{"compound": "rhombohedral CuLaO3", "system": "ion: O, by: vacancy, directions: 3", "method": "a search for hops corrected in HSE06 (with a learned potential, which alone relaxed some or all structures)", "E_m(V_O) for 3D percolation (HSE06) [eV]": 0.68}
{"compound": "CoBiBa2O6", "space_group": "I4/mmm", "system": "ion: O, by: vacancy, directions: 3", "method": "a search for hops corrected in HSE06 (with a learned potential, which alone relaxed some or all structures)", "remark": "here with no correction for the supercell's size", "E_m(V_O) for 3D percolation (HSE06) [eV]": 0.80}
{"compound": "h-magnesium oxide", "space_group": "P6_3/mmc", "system": "ion: O, by: vacancy, directions: 3", "method": "HSE06 (on a learned potential's structures, which DFT didn't relax again where its forces were small, with any size correction from that potential's own relaxations, and in HSE06's lattice)", "remark": "here with no correction for the supercell's size", "E_m(V_O) for 3D percolation (HSE06) [eV]": 1.75}
{"compound": "HZO", "space_group": "Pban", "system": "ion: O, by: vacancy, directions: 3", "method": "HSE06 (on a learned potential's structures, which DFT didn't relax again where its forces were small, with any size correction from that potential's own relaxations, and in HSE06's lattice)", "remark": "here with no correction for the supercell's size", "E_m(V_O) for 3D percolation (HSE06) [eV]": 0.65}